Calculated properties

Calculations on TaWNb (Amm2, no. 38) (on the lattice of TaWMo) with DFT (r2SCAN) yield a N(E) within ~0.2 eV of E_F of 0.887 states/eV per atom.

Calculations on Sn2ZnS2Se (Imm2, no. 44) with vdW-DF-cx yield a N(E) within ~0.2 eV of E_F of 0.145 states/eV per atom.

Calculations on Hf2S (P63/mmc, no. 194) (+1.5% biaxial strain in the (11-20) plane, other dimensions held) with PW91 yield a N(E) within ~0.2 eV of E_F of 0.438 states/eV per atom.

In experiments on unstrained GeO2 (rutile type, P42/mnm), the bulk modulus is 250 GPa. With DFT (PBE), we obtain for GeO2 (P42/mnm, no. 136) (on the lattice of TiO2) a bulk modulus of 110 GPa.